single interstitial Mo atom in a-Nb2O5, charge +3, Fermi level at mid-gap, mean over cells' lowest sites by DD-PBE0 on r²SCAN geometries (remark: not checked against measurements; a learned potential made the glass) → solution energy relative to an isolated Mo atom -8.35 eV
dititanium nitride in P42/mnm, interstitial W atom (W_i) by PBEsol on r²SCAN geometries (remark: not checked against measurements; it pushes an atom of Ti off its site) → solution energy of W relative to bulk W 6.04 eV
an extra Al atom in amorphous SiO2, charge 0, mean over cells' lowest sites by HSE06 on r²SCAN geometries (remark: not checked against measurements; a learned potential made the glass) → solution energy relative to an isolated Al atom -1.76 eV
an extra Mo atom in amorphous Al2O3, charge +3, Fermi level at mid-gap, mean over cells' lowest sites by DD-PBE0 on r²SCAN geometries (remark: not checked against measurements; a learned potential made the glass; the glass settled further in some cells) → solution energy relative to an isolated Mo atom -4.59 eV
BPSG (Si28B6P4O75 model, Si:B:P = 14:3:2), one HF molecule, at one cell's lowest site, centred 2.58 Å from the nearest atom of the undisturbed glass, closest contact H to O 1.56 Å by rev-vdW-DF2 on r²SCAN+rVV10 geometries (remark: not checked against measurements; the glass is a bond-switching model; for the intact gas, which may also react with the glass) → E(host + dissolved gas) − E(host) − E(free gas) -0.79 eV
TiSi2 in Fddd, Zn on Si's site by optB86b-vdW on r²SCAN geometries (remark: not checked against measurements) → heat of solution of zinc (references: bulk Zn and bulk Si) 1.08 eV
Ti in P63/mmc, O trapped at a vacancy, O next to 5 Ti, including the vacancy's formation, O taken from O2 gas by RPBE on rescaled r²SCAN geometries (remark: not checked against measurements; a site further from the vacancy may bind it more) → solution energy without ZPE correction -3.07 eV, ΔE_sol (with r2SCAN ZPE correction) -3.04 eV
IrAl in Pm-3m, H trapped at a vacancy of Al, H next to 2 Ir, including the vacancy's formation, H taken from H2 gas, removed Al referred to the pure element by r²SCAN+rVV10 on rescaled r²SCAN geometries (remark: not checked against measurements; the real crystal is probably full of vacancies, unlike this ideal one) → solution energy without ZPE correction 2.15 eV, ΔE_sol (with r2SCAN ZPE correction) 2.19 eV